Computed values

r2SCAN-D4/SMD//B3LYP-D4 predicts that the aqueous reaction H2O + SiF3(OGa(OH)2(H2O)) → SiF3(OH) + Ga(OH)3(H2O) (undissociated molecules at 1 mol/L in pure water, no explicit solvent) (remark: checked against only a few measurements) has a G(products) − G(reactants) at 25 °C of 20.3 kJ/mol.